First-principles data

Compound & Space group & Case & Functional & Remark & Result & expt. \\
\hline
Ni0.25Zn0.75TiO3 & R-3 & random alloy & r2SCAN+U & - & mean nearest neighbour distances (Ni–O) 2.09 Å; mean nearest neighbour distances (Zn–O) 2.12 Å & - \\
AlSr$_2$BaO$_4$F & #140 & vacant Sr site (VSr), in the growth that favours it most & r2SCAN with HSE06 band edges & further charges may be stable & formation energy with Fermi level at valence band top (charge -1) 3.67 eV; formation energy with Fermi level at valence band top (charge -2) 5.29 eV & - \\
Er$_3$NdS$_6$ & #11 & S self-interstitial (S$_\text{i}$), in the growth that favours it most & r2SCAN with HSE06 band edges & further charges may be stable & formation energy with Fermi level in mid gap 1.16 eV & - \\
CuC$_4$N$_2$H$_4$Cl$_2$(001) slab & #12 & terminated by Cl over 2 H & r2SCAN+rVV10 & - & outer atoms move out from slab middle (Cl) -0.03 Å & - \\
Al$_2$CaSr$_5$O$_8$F$_2$ & #42 & Mg on the Al site (MgAl), in the growth that favours it most & r2SCAN with HSE06 band edges & further charges may be stable & formation energy with Fermi level in mid gap 0.20 eV & - \\
Na2Cu(SO4)2·2H2O & P21/c & (100) surface, ending in half a plane of CuO2 over H & r²SCAN & - & outer atoms move out from slab middle (O) -0.15 Å; outer atoms move out from slab middle (Cu) -0.46 Å & - \\
antifluorite potassium chloroplatinate & - & Sr on the K site (SrK) & r2SCAN+rVV10 with HSE06 band edges & further charges may be stable & transition level above valence band (+1/0) 2.15 eV; transition level below conduction band (+1/0) 0.92 eV & - \\
Sc3S2 & R-3m & (01-12) surface, ending in Sc over S, Sc and S & r²SCAN & - & tensile surface stress averaged over directions 0.8 N/m & - \\
MoNBr$_3$ & #2 & - & r2SCAN+rVV10 & - & formation energy -0.53 eV/atom & - \\
Pd$_{0.492}$Pt$_{0.508}$ & #225 & disordered solid solution & r²SCAN & - & mean sizes of spin moments in atomic spheres (Pt) 0.36 μB; mean sizes of spin moments in atomic spheres (Pd) 0.32 μB & - \\
CeAs2O6F2 & P-3m1 & - & r2SCAN+rVV10 & - & energy above hull 60 meV/atom; cohesive energy 4.86 eV/atom; density 4.40 g/cm³ & - \\
MgLaB$_3$O$_7$(221) slab & #67 & terminated by a half-occupied layer of O over B & r²SCAN & - & filled surface states above valence top 0.81 eV; tensile surface stress averaged over directions 1.0 N/m & - \\
alpha-trisodium hexahydroaluminate(001) slab & - & terminated by H over H and NaAl, from the bulk band edges & r²SCAN & - & electron affinity 1.36 eV & - \\
SrRuO3 & Cm & (100) surface, ending in 2 O over Ru & r²SCAN & - & work function 4.92 eV & SrRuO3 (perovskite, Pnma): work function 5.2 eV \\
K$_4$Ru(NO$_2$)$_6$ (potassium hexanitroruthenate(II)) & #148 & (0001) facet, terminated by K over 3 O & r²SCAN & - & theoretical gap at face 2.77 eV & - \\
Ru$_3$Mo(10$\bar{1}$0) slab & #194 & terminated by 2 Ru over MoRu & r²SCAN & - & outer atoms move out from slab middle (Ru) -0.10 Å & - \\
Sr$_3$Si$_2$As$_4$ & #15 & S on the As site (SAs), site 8f at 0.24 0.43 0.25 & HSE & - & transition level above valence band (+1/0) 1.47 eV; transition level below conduction band (+1/0) 0.03 eV & - \\
RhAg$_2$TlCl$_8$ & #10 & - & r2SCAN+rVV10 & - & theoretical least direct gap 0.51 eV; theoretical band gap with spin-orbit coupling 0.52 eV & - \\
Ag$_2$SrGeF$_8$(001) slab & #10 & terminated by a half-occupied layer of Ag over F & r²SCAN & - & outer atoms move out from slab middle (Ag) -0.47 Å & - \\
SrIrO4 & C2/c & neutral Sr vacancy, Sr-rich & r²SCAN & - & formation energy 8.60 eV & - \\
PdAuF5 & P-1 & (010) surface, ending in half a plane of Au over F & r²SCAN & - & outer atoms move out from slab middle (Au) -0.63 Å & - \\
TiGaLaO$_5$(100) slab & #15 & terminated by O over O and LaGaTiO & r²SCAN & - & theoretical gap at face 3.02 eV & - \\
Ac$_3$Si$_2$S$_8$I & #15 & hole self-trapping & r2SCAN+rVV10 & - & trapping energy 0.39 eV; level above valence band 1.35 eV; distortion energy 0.96 eV & - \\
D023-Ga$_3$Zr(114) slab & #139 & terminated by Ga3Zr over Ga3Zr & r²SCAN & - & work function 4.17 eV & - \\